Simulation summary

1. reaction MoH2Cp2* → MoH2(Cp)* + (Cp)* on Mo(321): harmonic transition-state theory on RPBE//rev-vdW-DF2 (remark: an adsorbate's ring lies on the surface, and has nearly left its metal; the saddle has no imaginary mode on a rigid slab; it probably has a faster way to split) log10 of the forward rate constant in s⁻¹ (200 °C) 13.0, log10 of the forward rate constant in s⁻¹ (300 °C) 13.0, log10 of the forward rate constant in s⁻¹ (400 °C) 12.9
2. reaction Ti(N(CH3)2)3(Cp)* → Ti(N(CH3)2)2(Cp)* + N(CH3)2* on Si-terminated C54-TiSi2(111) precovered with 8.8 Si per nm², 1.82 nm² cell: harmonic transition-state theory on r2SCAN+rVV10//rev-vdW-DF2 (remark: the same calculation in rev-vdW-DF2 missed its lab check on clean surfaces' barriers; the surface itself rearranges; the search may have missed a lower arrangement of the layer; may be too fast, as any rise to the separated fragments isn't counted) log10 of the forward rate constant in s⁻¹ (200 °C) 6.5, log10 of the forward rate constant in s⁻¹ (300 °C) 7.6, log10 of the forward rate constant in s⁻¹ (400 °C) 8.3, log10 of the reaction probability per collision from the gas (300 °C) -0.1
3. the reaction Ni(tmeda)Cl2* → NiCl2* + tmeda* on Ni/Si-terminated NiSi(111) precovered with 7.8 Ni per nm², 1.54 nm² cell, tmeda: tetramethylethylenediamine: harmonic transition-state theory on rev-vdW-DF2 (remark: this method missed its lab check on clean surfaces' barriers; an adsorbed state may be short-lived; it may split as it lands; the path may rise further; only an estimate, as no saddle converged; may be too fast, as any rise to the separated fragments isn't counted) log10 of the forward rate constant in s⁻¹ (200 °C) 7.8, log10 of the forward rate constant in s⁻¹ (300 °C) 8.5, log10 of the forward rate constant in s⁻¹ (400 °C) 9.0
4. elementary step WO2(C2H5)Cl* + * → WO2Cl* + C2H5* on W(110): harmonic transition-state theory on rev-vdW-DF2 (remark: this method missed its lab check on barriers) log10 of the forward rate constant in s⁻¹ (200 °C) 6.9, log10 of the forward rate constant in s⁻¹ (300 °C) 7.9, log10 of the forward rate constant in s⁻¹ (400 °C) 8.7, log10 of the backward rate constant in s⁻¹ (300 °C, per site at unit coverages) 3.5
5. elementary step Pt(CH3)2(CO)2* + * → Pt(CH3)(CO)2* + CH3* on Pt(111): harmonic transition-state theory on rev-vdW-DF2 (remark: this method missed its lab check on barriers) log10 of the forward rate constant in s⁻¹ (200 °C) 5.4, log10 of the forward rate constant in s⁻¹ (300 °C) 6.6, log10 of the forward rate constant in s⁻¹ (400 °C) 7.5, log10 of the reaction probability per collision from the gas (300 °C) 0.0
6. the reaction CH3C(O)2CHC(CH3)O* → acac* + O* on Rh(100), acac: acetylacetonate: harmonic transition-state theory on rev-vdW-DF2 (remark: this method missed its lab check on barriers) log10 of the forward rate constant in s⁻¹ (200 °C) 10.6, log10 of the forward rate constant in s⁻¹ (300 °C) 11.0, log10 of the forward rate constant in s⁻¹ (400 °C) 11.3, log10 of the backward rate constant in s⁻¹ (300 °C, per site at unit coverages) 4.6
7. the reaction Ta(NH2)I5* → Ta(NH2)I4* + I* on N-terminated ε-TaN(10-11): harmonic transition-state theory on optB88-vdW//rev-vdW-DF2 (remark: the same calculation in rev-vdW-DF2 missed its lab check on barriers; no saddle, as the path falls straight to the products) log10 of the forward rate constant in s⁻¹ (200 °C) 12.0, log10 of the forward rate constant in s⁻¹ (300 °C) 12.1, log10 of the forward rate constant in s⁻¹ (400 °C) 12.1, log10 of the backward rate constant in s⁻¹ (300 °C, per site at unit coverages) -18.4
8. elementary step Hf(NH3)F3* → HfF3* + NH3* on HfN(100) with mixed Hf/N termination: harmonic transition-state theory on r2SCAN+rVV10//rev-vdW-DF2 (remark: the same calculation in rev-vdW-DF2 missed its lab check on barriers) log10 of the forward rate constant in s⁻¹ (200 °C) 5.9, log10 of the forward rate constant in s⁻¹ (300 °C) 7.2, log10 of the forward rate constant in s⁻¹ (400 °C) 8.1, log10 of the backward rate constant in s⁻¹ (300 °C, per site at unit coverages) 5.4
9. cyclo[C(CH2O)CHCHCHCH]* + * → cyclo[C(CHO)CHCHCHCH]* + H* over Ir(100): harmonic transition-state theory on r2SCAN+rVV10//rev-vdW-DF2 (remark: the same calculation in rev-vdW-DF2 missed its lab check on barriers) log10 of the forward rate constant in s⁻¹ (200 °C) 7.0, log10 of the forward rate constant in s⁻¹ (300 °C) 8.1, log10 of the forward rate constant in s⁻¹ (400 °C) 8.9, log10 of the backward rate constant in s⁻¹ (300 °C, per site at unit coverages) 5.3
10. reaction Ru(C2H5)Cp(CO)2* → Ru(C2H5)Cp(CO)* + CO* on Ru(10-11): harmonic transition-state theory on optB88-vdW//rev-vdW-DF2 (remark: the same calculation in rev-vdW-DF2 missed its lab check on barriers; the saddle is mainly another motion than the bond's breaking) log10 of the forward rate constant in s⁻¹ (200 °C) 10.0, log10 of the forward rate constant in s⁻¹ (300 °C) 10.5, log10 of the forward rate constant in s⁻¹ (400 °C) 10.9
11. Co(CH2CHCH2)(CO)3_ad → Co(CH2CHCH2)(CO)2_ad + CO_ad on Cl-precovered CoSi2(111) (Si-term., 8.1 Cl_ad/nm²), 1.49 nm² cell: harmonic transition-state theory on RPBE//rev-vdW-DF2 (remark: the surface itself rearranges; the layer rearranges into a higher form than its reference, and a lower one may exist; the barrier may be far too high, as the top wasn't joined to the reactant; no saddle, as the path falls straight to the products; may be too fast, as any rise to the separated fragments isn't counted; the reactant is unbound in this method, so this means little) log10 of the forward rate constant in s⁻¹ (200 °C) -0.1, log10 of the forward rate constant in s⁻¹ (300 °C) 1.9, log10 of the forward rate constant in s⁻¹ (400 °C) 3.3
12. reaction Al(CH3CH(CH2)CH3)(hfac)* → Al(hfac)* + CH3CH(CH2)CH3* on Al/Cu-terminated θ-CuAl2(101), hfac: hexafluoroacetylacetonate: harmonic transition-state theory on rev-vdW-DF2 (remark: this method missed its lab check on barriers) log10 of the forward rate constant in s⁻¹ (200 °C) 3.7, log10 of the forward rate constant in s⁻¹ (300 °C) 5.3, log10 of the forward rate constant in s⁻¹ (400 °C) 6.4, log10 of the backward rate constant in s⁻¹ (300 °C, per site at unit coverages) 9.1
13. adsorbed CH2N → adsorbed CH2 + adsorbed N on η2-CuAl(001) with Al/Cu termination, lattice axes labelled so that b < c < a: harmonic transition-state theory on optB88-vdW//rev-vdW-DF2 (remark: the same calculation in rev-vdW-DF2 missed its lab check on barriers; a structure isn't fully relaxed) log10 of the forward rate constant in s⁻¹ (200 °C) -5.4, log10 of the forward rate constant in s⁻¹ (300 °C) -2.1, log10 of the forward rate constant in s⁻¹ (400 °C) 0.2
14. elementary step CHCCHCO* → CHCCH* + CO* on RuAl(110) with mixed Al/Ru termination: harmonic transition-state theory on rev-vdW-DF2 (remark: this method missed its lab check on barriers) log10 of the forward rate constant in s⁻¹ (200 °C) 6.3, log10 of the forward rate constant in s⁻¹ (300 °C) 7.6, log10 of the forward rate constant in s⁻¹ (400 °C) 8.5, log10 of the backward rate constant in s⁻¹ (300 °C, per site at unit coverages) 3.9, log10 of the reaction probability per collision from the gas (300 °C) 0.0
15. TaI5* + Si* → TaI4* + SiI* on Si-terminated TaSi2(10-12) with a Si precoverage of 11.8 per nm², 1.53 nm² cell: harmonic transition-state theory on optB88-vdW//rev-vdW-DF2 (remark: the same calculation in rev-vdW-DF2 missed its lab check on clean surfaces' barriers; an adsorbed state may be short-lived; the surface itself rearranges; the barrier may be too high, as the path starts above the reactants' lowest state; may be too fast, as any rise to the separated fragments isn't counted) log10 of the forward rate constant in s⁻¹ (200 °C, per site at unit coverages) 3.7, log10 of the forward rate constant in s⁻¹ (300 °C, per site at unit coverages) 5.2, log10 of the forward rate constant in s⁻¹ (400 °C, per site at unit coverages) 6.3
16. formation of Mo(PF3)4* and PF3* from Mo(PF3)5* on the Mo/N-terminated (001) facet of β-phase Mo2N: harmonic transition-state theory on RPBE//rev-vdW-DF2 (remark: the path may rise further; a lower path, on which other bonds change too, may exist; only an estimate, as no saddle converged) log10 of the forward rate constant in s⁻¹ (200 °C) 2.9, log10 of the forward rate constant in s⁻¹ (300 °C) 4.6, log10 of the forward rate constant in s⁻¹ (400 °C) 5.7, log10 of the backward rate constant in s⁻¹ (300 °C, per site at unit coverages) -8.6